First-principles data

r2SCAN+rVV10 gives the (110) surface of As2 Dy1 K3 S8 (No. 15) (K-terminated, with As beneath) a surface relaxation Δz of the outer K atoms (relative to the slab center, outward positive) of -0.44 angstrom.

DFT-r2SCAN predicts that the (104) surface of Y4Ag3Au (P4/mmm) (ending in Y4Ag3Au over Y4Ag3Au) has a surface relaxation Δz of the outer Y atoms (relative to the slab center, outward positive) of 0.00 angstrom and a surface relaxation Δz of the outer Au atoms (relative to the slab center, outward positive) of -0.40 angstrom.

DFT-r2SCAN gives the (0001) surface of Co3 Fe1 Ga2 (No. 164) (terminated by a half layer of Ga, with Co and Ga beneath) a surface relaxation Δz of the outer Ga atoms (relative to the slab center, outward positive) of -0.09 angstrom.

DFT-r2SCAN gives the (31-1) surface of In1 O6 Sr2 Ta1 (No. 12) (O-terminated, with O and O beneath) a surface relaxation Δz of the outer O atoms (relative to the slab center, outward positive) of -0.18 angstrom.

r2SCAN+rVV10 gives the (100) surface of simple cubic Bi (Bi-terminated, with Bi beneath) a surface relaxation Δz of the outer Bi atoms (relative to the slab center, outward positive) of -0.13 angstrom.

DFT-r2SCAN gives the (10-11) surface of Dy5 Tl3 (No. 193) (Dy-terminated, with DyTl beneath) a surface relaxation Δz of the outer Dy atoms (relative to the slab center, outward positive) of -0.49 angstrom.

r2SCAN+U gives the (100) surface of Co1 F6 Sr2 (No. 14) (F-terminated, with Sr, F and F beneath) a surface relaxation Δz of the outer F atoms (relative to the slab center, outward positive) of 0.01 angstrom.

DFT-r2SCAN gives the (20-1) surface of Ba2Cd(BO3)2 (C2/m) (ending in O over B) a surface relaxation Δz of the outer O atoms (relative to the slab center, outward positive) of -0.10 angstrom.

r2SCAN+U gives the (10-14) surface of Ba2 Ni1 O6 Te1 (No. 166) (terminated by a half layer of Ba, with O beneath) a surface relaxation Δz of the outer Ba atoms (relative to the slab center, outward positive) of -0.20 angstrom.

DFT-r2SCAN gives the (001) surface of Ge1 O3 Sr1 (No. 14) (SrO-terminated, with O beneath) a surface relaxation Δz of the outer O atoms (relative to the slab center, outward positive) of -0.07 angstrom and a surface relaxation Δz of the outer Sr atoms (relative to the slab center, outward positive) of -0.38 angstrom.

DFT-r2SCAN predicts that the (101) surface of Al1 F4 Rb1 (No. 127) (terminated by a half layer of F, with a half layer of F, RbAl, 2 F, 2 F and RbAl beneath) has a surface relaxation Δz of the outer F atoms (relative to the slab center, outward positive) of 0.17 angstrom.

DFT-r2SCAN gives the (001) surface of Sr2MgReO6 (I4/m) (ending in half a plane of Sr2O2 over MgReO4) a surface relaxation Δz of the outer O atoms (relative to the slab center, outward positive) of 0.02 angstrom and a surface relaxation Δz of the outer Sr atoms (relative to the slab center, outward positive) of -0.38 angstrom.